Computed values

1. tetragonal CaSr2 (110) (I4/mmm), film thickness 5.8 Å: HSE12 electronic DOS in a window of about ±0.2 eV centered on the Fermi energy 0.910 states/eV per atom
2. rhombohedral Sc2GeTe (11-20) (R3m), film thickness 5.9 Å: MS-B86bl electronic DOS in a window of about ±0.2 eV centered on the Fermi energy 0.585 states/eV per atom
3. InZrSc, (100)-cut slab, thickness ≈ 8 Å, Ga substituted for the outermost In: PBEsol electronic DOS in a window of about ±0.2 eV centered on the Fermi energy 1.137 states/eV per atom
4. monoclinic CrP2 (100) (C2/m), film thickness 3.5 Å: PBEsol electronic DOS in a window of about ±0.2 eV centered on the Fermi energy 0.716 states/eV per atom
5. hexagonal Al3NiPt2Hf3 (P-62m): r2SCAN electronic DOS in a window of about ±0.2 eV centered on the Fermi energy 0.253 states/eV per atom
6. monoclinic TaTi2Zr3N6 (010) (C2/m), film thickness 9.4 Å: HSE06 electronic DOS in a window of about ±0.2 eV centered on the Fermi energy 0.284 states/eV per atom
7. AgLa2Si, (010)-cut slab, ca. 9 Å thick, in the ordered crystal's own setting, outermost Ag sites occupied by Au: AM05 electronic DOS in a window of about ±0.2 eV centered on the Fermi energy 1.010 states/eV per atom
8. rhombohedral InAg3Au (11-20) (R3m), film thickness 7.4 Å: HSE06 electronic DOS in a window of about ±0.2 eV centered on the Fermi energy 0.208 states/eV per atom
9. monoclinic Cu4NiCo (010) (Cm), film thickness 3.7 Å: HSE06 electronic DOS in a window of about ±0.2 eV centered on the Fermi energy 0.201 states/eV per atom, maximum atom-resolved spin moment 2.152 Bohr magnetons
10. ScTiNi (P-62m), (10-10) surface, 3.6 Å film: r2SCAN electronic DOS in a window of about ±0.2 eV centered on the Fermi energy 0.903 states/eV per atom, electron spin polarization in an energy window around E_F 9.81 %, maximum atom-resolved spin moment 1.071 Bohr magnetons
11. TiPd4Al3 (R-3m), (11-20) surface, 8.7 Å film: r2SCAN electronic DOS in a window of about ±0.2 eV centered on the Fermi energy 0.545 states/eV per atom
12. orthorhombic CuPd2Pt (Cmcm): PBEsol electronic DOS in a window of about ±0.2 eV centered on the Fermi energy 1.498 states/eV per atom, Voigt–Reuss–Hill shear modulus 60.79 GPa, polycrystalline Young's modulus (Hill) 166.6 GPa, Hill-averaged Poisson ratio 0.370, polycrystalline longitudinal sound velocity 4.588 km/s, v_t (polycrystal) 2.083 km/s
13. cubic Al2FeMn (110) (Fm-3m), film thickness 6.1 Å: optPBE-vdW electronic DOS in a window of about ±0.2 eV centered on the Fermi energy 0.878 states/eV per atom, electron spin polarization in an energy window around E_F -49.11 %, maximum atom-resolved spin moment 2.973 Bohr magnetons
14. YPd2Si (P63/mmc), (10-10) surface, 11.0 Å film: SCAN+rVV10 (remark: doubtful) electronic DOS in a window of about ±0.2 eV centered on the Fermi energy 0.507 states/eV per atom
15. monoclinic Zr2Ti3C2N3 (C2/m): vdW-DF-cx electronic DOS in a window of about ±0.2 eV centered on the Fermi energy 0.332 states/eV per atom
16. EuRh2Ge2 (I4/mmm), (100) surface, 8.2 Å film: r2SCAN electronic DOS in a window of about ±0.2 eV centered on the Fermi energy 0.889 states/eV per atom, electron spin polarization in an energy window around E_F 56.20 %, maximum atom-resolved spin moment 6.934 Bohr magnetons